Computed values

When rhombohedral Al5Mo intermetallic (R-3c, #167) (0.2 atomic percent excess aluminum) is calculated with r²SCAN + transition-state theory with r²SCAN vibrations (remark: this method missed its lab check on diffusion in compounds; uses lower magnetic states in which it wasn't relaxed; a lower path may exist), the Arrhenius activation energy at 300 °C of the net-transport (not tracer) diffusivity of Mo (along c) is 4.85 eV, the log10 of the net-transport (not tracer) diffusivity of Mo in cm²/s at 100 °C (along c) is -67.6, the log10 of the net-transport (not tracer) diffusivity of Mo in cm²/s at 300 °C (along c) is -44.8, the log10 of the net-transport (not tracer) diffusivity of Mo in cm²/s at 400 °C (along c) is -38.5, the prefactor of the net-transport (not tracer) diffusivity of Mo (along c) is 0.006 cm²/s and the activation volume of the net-transport (not tracer) diffusivity of Mo (along c) is 1.06 atomic volumes.
When monoclinic Al8Mo3 intermetallic (C2/m, #12) (off-stoichiometric, +0.2 at.% Mo, cell angle beta = 101 deg) is calculated with r²SCAN + transition-state theory with r²SCAN vibrations (remark: this method missed its lab check on diffusion in compounds; a lower path may exist), the Arrhenius activation energy at 300 °C of the net-transport (not tracer) diffusivity of Mo (along b) is 2.14 eV, the log10 of the net-transport (not tracer) diffusivity of Mo in cm²/s at 100 °C (along b) is -34.7, the log10 of the net-transport (not tracer) diffusivity of Mo in cm²/s at 300 °C (along b) is -24.6, the log10 of the net-transport (not tracer) diffusivity of Mo in cm²/s at 400 °C (along b) is -21.8, the prefactor of the net-transport (not tracer) diffusivity of Mo (along b) is 2e-06 cm²/s and the activation volume of the net-transport (not tracer) diffusivity of Mo (along b) is 0.62 atomic volumes.
We ran PBEsol + transition-state theory with r²SCAN vibrations on cubic Mo3Al intermetallic (Pm-3n, #223) (0.2 atomic percent excess aluminum) (remark: the same calculation in r2SCAN missed its lab check on diffusion in compounds; a lower path may exist) and found that its Arrhenius activation energy at 300 °C of the net-transport (not tracer) diffusivity of Mo is 4.46 eV, its log10 of the net-transport (not tracer) diffusivity of Mo in cm²/s at 100 °C is -62.0, its log10 of the net-transport (not tracer) diffusivity of Mo in cm²/s at 300 °C is -41.0 and its log10 of the net-transport (not tracer) diffusivity of Mo in cm²/s at 400 °C is -35.1.
We ran r²SCAN + transition-state theory with r²SCAN vibrations on cubic molybdenum (Im-3m, #229) (remark: this method missed its lab check on diffusion in compounds, but not in pure metals) and found that its Arrhenius activation energy at 300 °C of the net-transport (not tracer) diffusivity of Mo is 4.45 eV, its log10 of the net-transport (not tracer) diffusivity of Mo in cm²/s at 100 °C is -61.6, its log10 of the net-transport (not tracer) diffusivity of Mo in cm²/s at 300 °C is -40.6, its log10 of the net-transport (not tracer) diffusivity of Mo in cm²/s at 400 °C is -34.8, its prefactor of the net-transport (not tracer) diffusivity of Mo is 0.04 cm²/s and its activation volume of the net-transport (not tracer) diffusivity of Mo is 0.63 atomic volumes.